DFT (r2SCAN) gives Ti6C5 [C2/m] an interband ε2 (3 eV) of 16 and an interband ε2 (5 eV) of 11. r2SCAN+rVV10 gives (C4N2S6F4)(AsF6)2 [P-1] a nearest neighbours (C–N) of 1.28 Å, a nearest neighbours (C–F) of 1.34 Å, a nearest neighbours (N–S) of 1.60 Å, a nearest neighbours (As–F) of 1.73 Å, a nearest neighbours (C–S) of 1.74 Å and a nearest neighbours (S–S) of 2.04 Å. DFT (r2SCAN) predicts that Ta2W [P-3m1] has a mean interband ε2 from 800 to 2500 nm of 30. r2SCAN+rVV10 predicts that Ba8Sb5S [I-4] has a shear modulus of 15.8 GPa, a Young's modulus of 40.2 GPa, a Poisson ratio of 0.28, a density of 5.25 g/cm³, a hydrostatic bulk modulus of 29.9 GPa and a universal anisotropy index of 0.65. r2SCAN+U+rVV10 predicts that KTlMnCl4 [P21/m] has an electron mass (at 5° from [101]) of 0.80 m_e, an electron mass (at 16° from [10−1]) of 1.3 m_e and an electron mass (along b) of 2.5 m_e. r2SCAN+rVV10 gives Rb2KSbSe4 [I-42m] a field gradient Vzz (Rb) of -5.96 ×10²¹ V/m², a field gradient's asymmetry (Rb) of 0.21, a quadrupole coupling size (Rb) of 19.2 MHz, a highest NQR line (Rb) of 9.69 MHz, a field gradient Vzz (K) of -2.55 ×10²¹ V/m² and a field gradient's asymmetry (K) of 0.00. r2SCAN+rVV10 predicts that AlCl5 [Cm] has an electron density of states mass of 1.6 m_e, an effective density of conduction states at 300 K of 5e+19 per cm³, a distance to the next conduction band of 1.31 eV, a hole mass of 1.8 m_e, a hole density of states mass of 6.5 m_e and an effective density of valence states at 300 K of 4.2e+20 per cm³. r2SCAN+rVV10 predicts that SnGeTe3 [P-31m] has a colour CIELAB (L*) of 68, a colour CIELAB (a*) of 3, a colour CIELAB (b*) of -4 and a colour CIELAB (C*) of 5. DFT (r2SCAN) predicts that Tutton salt Cs2Mg(SO4)2·6H2O has an electron density of states mass of 0.51 m_e, an effective density of conduction states at 300 K of 9e+18 per cm³, a distance to the next conduction band of 0.79 eV, a hole mass of 34 m_e, a hole density of states mass of 19 m_e and an effective density of valence states at 300 K of 2e+21 per cm³. DFT (r2SCAN) gives YTi2Ga4 [I4/mmm] a mean interband ε2 from 800 to 2500 nm of 32. DFT (r2SCAN) predicts that KBe4P3 [P4/mmm] has an electron mass (in the ab plane) of 0.33 m_e and an electron mass (along c) of 0.91 m_e. DFT (r2SCAN) predicts that Sr3ScHf2O9 [P-3m1] has a nearest neighbours (Hf–O) of 2.04 Å, a nearest neighbours (Sc–O) of 2.07 Å and a nearest neighbours (Sr–O) of 2.87 Å. r2SCAN+rVV10 gives Bi2Ge2S5 [P-3m1] an electrons per atom (filled shells, S 3p) of 4.6 and a band centre from the valence band top (filled shells, S 3p) of -3.08 eV. hybrid DFT (HSE06) gives BaLu2Te4 [Pnma] a calculated band gap of 1.3 eV. hybrid DFT (HSE06) gives Li5GaS4 [P21/m] a calculated band gap of 4.0 eV. DFT (r2SCAN) predicts that Y8C3O2 [C2/m] has an electrons per atom (filled shells, Y 4d) of 1.8, a band centre from the Fermi level (filled shells, Y 4d) of -2.22 eV, an electrons per atom (filled shells, C 2p) of 3.3, a band centre from the Fermi level (filled shells, C 2p) of -2.20 eV, an electrons per atom (filled shells, O 2p) of 4.9 and a band centre from the Fermi level (filled shells, O 2p) of -5.54 eV.